TiV (Cmmm); LDA (remark: doubtful: it includes the strain energy of another functional's geometry); energy difference ΔE with respect to the P-6m2 phase: -104.4 meV per atom
InGaN2 (I-42d); GFN1-xTB (tight binding); energy difference ΔE with respect to the P-6m2 phase: -246.0 meV per atom